Calculated properties

## oxygen on Zr(0001), after 30 L of O2 at 400 K
the mean of r²SCAN and BEEF-vdW results
remark: a bulk oxide is more stable
ΔE_ads for the last O atoms to adsorb: -4.82 eV
average adsorption energy E_ads per oxygen adatom: -5.74 eV